Crystal & Case & Theory & Remark & Result \\
\hline
ZrCl4 adsorbed on bare Au(111) & coverage 0.86 per nm², intact & r2SCAN+rVV10 & this method missed its lab check; the real surface's reconstruction is left out & E_ad (negative values indicate attraction to the surface) -0.78 eV \\
adsorbed MoI4 on Si-terminated Mo3Si(110) carrying 17.7 pre-adsorbed Mo per nm² & supercell area of 1.35 nm² & r2SCAN+rVV10//rev-vdW-DF2 & the same calculation in rev-vdW-DF2 missed its lab check on clean surfaces; an adsorbed state may be short-lived; it may split as it lands & adsorption energy, with more negative values meaning stronger binding -7.67 eV \\
O3 on the (111) surface of rhodium precovered with 3.0 PF3 species per nm² & supercell area of 1.01 nm² & r2SCAN+rVV10//rev-vdW-DF2 & the same calculation in rev-vdW-DF2 missed its lab check on clean surfaces; an adsorbed state may be short-lived; only a state on top of the layer, and a chemisorbed one may have been missed; it may split as it lands; the slab's lower magnetic state isn't used & adsorption energy, with more negative values meaning stronger binding -0.19 eV \\
SiH4 adsorbed on Si-terminated IrSi(011) (axes b < a < c) precovered with 4.4 PF3 per nm² & supercell area of 1.57 nm² & RPBE//rev-vdW-DF2 & the same calculation in rev-vdW-DF2 missed its lab check on clean surfaces & adsorption energy, with more negative values meaning stronger binding 0.14 eV \\
AlH(CH3)2 adsorbate on the RhAl(110) slab with mixed Al–Rh termination and a pre-existing adlayer of 7.9 CH3 units per nm² & supercell area of 1.01 nm² & optB88-vdW//rev-vdW-DF2 & the same calculation in rev-vdW-DF2 missed its lab check on clean surfaces & adsorption energy, with more negative values meaning stronger binding -0.61 eV \\
CH3C(CH3)NH adsorbed on the Al-terminated NiAl(100) surface & - & RPBE//rev-vdW-DF2 & the same calculation in rev-vdW-DF2 missed its lab check & adsorption energy, with more negative values meaning stronger binding -1.44 eV; energy of formation from CH4(g), NH3(g) and H2(g) 2.04 eV \\
SiHMe3 adsorbed on bare GaAs(110) & molecularly adsorbed at 0.74 per nm² & ωB97M-V//r2SCAN+rVV10 & the same calculation in r2SCAN+rVV10 missed its lab check & E_ad (negative values indicate attraction to the surface) -0.72 eV \\
adsorbed SiH3CH3 on Si-terminated NbSi2(10-12) carrying 6.5 pre-adsorbed Br per nm² & supercell area of 1.53 nm² & r2SCAN+rVV10//rev-vdW-DF2 & the same calculation in rev-vdW-DF2 missed its lab check on clean surfaces; the surface itself rearranges; an adsorbed state may be short-lived & adsorption energy, with more negative values meaning stronger binding -0.29 eV \\
WF6 adsorbed on bare tetragonal W2N(001), of the β-Mo2N type & coverage 0.68 per nm², intact & r2SCAN+rVV10 & this method missed its lab check; partly dissociated, with a bond stretched by over 18%; the surface is metastable, as it has a lower form & E_ad (negative values indicate attraction to the surface) -4.14 eV \\
hexafluorobutadiene adsorbed on Si(111), with one Cl on each top Si atom & coverage 0.87 per nm², intact & ωB97M-V//r2SCAN+rVV10 & not checked against measurements & E_ad (negative values indicate attraction to the surface) -0.33 eV \\
B2H6 adsorbed on GaN(0001) with OH on 3/4 of the top Ga atoms and H2O on the remaining 1/4 & molecularly adsorbed at 0.95 per nm² & RPBE-D3//r2SCAN+rVV10 & not checked against measurements; the slab has an unscreened polarization field; the surface is metastable, as it has a lower form; at best metastable, as a reacted form is lower in r2SCAN+rVV10 & E_ad (negative values indicate attraction to the surface) -0.28 eV \\
Ru(EtCp)(dmpd) adsorbed on Ru(10-15) precovered with 5.9 NH per nm² & 1.69 nm² cell, dmpd: 2,4-dimethylpentadienyl & optB88-vdW//rev-vdW-DF2 & the same calculation in rev-vdW-DF2 missed its lab check on clean surfaces; the layer rearranges into a higher form than its reference, and a lower one may exist; the search may have missed a lower arrangement of the layer & adsorption energy, with more negative values meaning stronger binding -2.16 eV; change in adsorption energy relative to the clean surface (positive = weaker binding) 2.02 eV \\
RuO4 on Si0.5Ge0.5(100) with Si–OH and Ge–H on every dimer, arranged on alternate sides of the row & molecularly adsorbed at 0.82 per nm² & rev-vdW-DF2//r2SCAN+rVV10 & not checked against measurements; one random arrangement of the alloy; at best metastable, as a reacted form is lower in r2SCAN+rVV10; a bond of the surface opens & E_ad (negative values indicate attraction to the surface) -2.13 eV \\
atomic Cl adsorbed on Ni-terminated δ-Ni2Si(100) (axes b < a < c) precovered with 5.7 Cl per nm² & supercell area of 1.05 nm² & rev-vdW-DF2 & this method missed its lab check on clean surfaces & adsorption energy, with more negative values meaning stronger binding -3.23 eV; change in adsorption energy relative to the clean surface (positive = weaker binding) 0.33 eV \\
trisilylamine adsorbed on clean In0.5Ga0.5As(110) & molecularly adsorbed at 0.69 per nm² & RPBE-D3//r2SCAN+rVV10 & the same calculation in r2SCAN+rVV10 missed its lab check; the alloy is an ordered stand-in & E_ad (negative values indicate attraction to the surface) -0.63 eV \\
Mo(PF3)6 on the (110) surface of molybdenum precovered with 1.7 PF3 species per nm² & supercell area of 1.75 nm² & RPBE//rev-vdW-DF2 & the same calculation in rev-vdW-DF2 missed its lab check on clean surfaces & adsorption energy, with more negative values meaning stronger binding 0.32 eV; change in adsorption energy relative to the clean surface (positive = weaker binding) -0.05 eV \\
Ir(hfac)(CO)2 adsorbed on Ir(211) precovered with 1.1 hfac per nm² & 1.82 nm² cell, hfac: hexafluoroacetylacetonate & RPBE//rev-vdW-DF2 & the same calculation in rev-vdW-DF2 missed its lab check on clean surfaces & adsorption energy, with more negative values meaning stronger binding -0.91 eV \\
Ru(CO)4 adsorbed on Ru/Si-terminated CsCl-type RuSi(110) precovered with 3.1 N(CH3)2 per nm² & supercell area of 0.97 nm² & RPBE//rev-vdW-DF2 & the same calculation in rev-vdW-DF2 missed its lab check on clean surfaces; the surface itself rearranges & adsorption energy, with more negative values meaning stronger binding -1.22 eV \\
Si2H6/WSi2(112) adsorption system (tetragonal phase, Si-terminated, 14.5 Si/nm² preadsorbed) & supercell area of 1.24 nm² & rev-vdW-DF2 & this method missed its lab check on clean surfaces; the surface itself rearranges; the layer rearranges into a lower form than its reference; an adsorbed state may be short-lived; the search may have missed a lower arrangement of the layer & adsorption energy, with more negative values meaning stronger binding -0.65 eV; change in adsorption energy relative to the clean surface (positive = weaker binding) -0.26 eV \\
AlMe2(OiPr) adsorbed on W(110), with half a layer of O in threefold hollows (2×1) & molecularly adsorbed at 0.88 per nm² & vdW-DF2 & not checked against measurements; counts from the monomer, though the vapour can be largely dimers; at best metastable, as a reacted form is lower in r2SCAN+rVV10 & E_ad (negative values indicate attraction to the surface) -1.86 eV \\
GaMe3 adsorbed on fluorinated MgO(111), with 13.1 bridging F per nm² & coverage 1.09 per nm², intact & r2SCAN+rVV10 & not checked against measurements & E_ad (negative values indicate attraction to the surface) -0.42 eV \\
adsorbed CpHf(NMe2)3 on an adsorbate-free Ni(111) surface & molecularly adsorbed at 1.20 per nm² & r2SCAN+rVV10 & this method missed its lab check; partly dissociated, with a bond stretched by over 18% & E_ad (negative values indicate attraction to the surface) -2.72 eV \\
NH2 adsorption on clean P4_2/mnm SnO2(110) & molecularly adsorbed at 0.78 per nm² & HSE06-D3//r2SCAN+rVV10 & not checked against measurements; depends on the slab's thickness & E_ad (negative values indicate attraction to the surface) -1.63 eV \\
Al(CH3)2Br adsorbed on Al-terminated D023-ZrAl3(110) & - & optB88-vdW//rev-vdW-DF2 & the same calculation in rev-vdW-DF2 missed its lab check; some starts fell apart, so it may be short-lived & adsorption energy, with more negative values meaning stronger binding -1.48 eV; E_f (vs. Al(s), HBr(g), CH4(g), H2(g)) -1.54 eV \\
adsorbed Al(CH3)2Cl on Al-terminated Al3Ta(110) carrying 8.6 pre-adsorbed Cl per nm² & supercell area of 1.4 nm² & rev-vdW-DF2 & this method missed its lab check on clean surfaces; the surface itself rearranges; an adsorbed state may be short-lived; the layer has a lower arrangement that the search missed; may include a further rebuilding of the surface & adsorption energy, with more negative values meaning stronger binding 0.62 eV; change in adsorption energy relative to the clean surface (positive = weaker binding) 2.13 eV \\
Zr(NMe2)4 adsorbed on bare Al(111) & coverage 0.91 per nm², intact & r2SCAN+rVV10 & this method missed its lab check & E_ad (negative values indicate attraction to the surface) -1.96 eV \\
Cl2 adsorbed on amorphous Al2O3 with 7.2 F per nm² & coverage 0.90 per nm², intact & ωB97M-V//r2SCAN+rVV10 & not checked against measurements; one small patch, and a learned potential made the glass; the surface is metastable, as it has a lower form & E_ad (negative values indicate attraction to the surface) -0.51 eV \\
AlEt3 adsorbed on hydroxylated bixbyite In2O3(111), with 3.4 bridging OH per nm² & molecularly adsorbed at 0.56 per nm² & RPBE-D3//r2SCAN+rVV10 & not checked against measurements; counts from the monomer, though the vapour can be largely dimers; at best metastable, as a reacted form is lower in r2SCAN+rVV10 & E_ad (negative values indicate attraction to the surface) -1.70 eV \\
Ru(tmm)(CO)3 adsorbed on Al-terminated RuAl(100) precovered with 22.3 Ru per nm² & 1.61 nm² cell, tmm: trimethylenemethane & optB88-vdW//rev-vdW-DF2 & the same calculation in rev-vdW-DF2 missed its lab check on clean surfaces; an adsorbed state may be short-lived; it may split as it lands; the search may have missed a lower arrangement of the layer & adsorption energy, with more negative values meaning stronger binding -5.25 eV \\
SiMe4 adsorbed on α-cristobalite SiO2(101) with 4.9 F per nm² & coverage 0.61 per nm², intact & HSE06-D3//r2SCAN+rVV10 & not checked against measurements & E_ad (negative values indicate attraction to the surface) -0.39 eV \\
SiH3N(CH3)2 adsorbed on Co/Si-terminated CoSi2(110) & - & optB88-vdW//rev-vdW-DF2 & the same calculation in rev-vdW-DF2 missed its lab check; an adsorbed state has a lower form, perhaps behind a barrier & adsorption energy, with more negative values meaning stronger binding -0.97 eV; ΔE_f [CH4(g)/NH3(g)/SiH4(g)/H2(g) reference] 0.60 eV \\
SiHCl3 adsorbed on bare rutile TiO2(110) & coverage 0.87 per nm², intact & HSE06-D3//r2SCAN+rVV10 & not checked against measurements; depends on the slab's thickness; at best metastable, as a reacted form is lower in r2SCAN+rVV10 & E_ad (negative values indicate attraction to the surface) -0.99 eV \\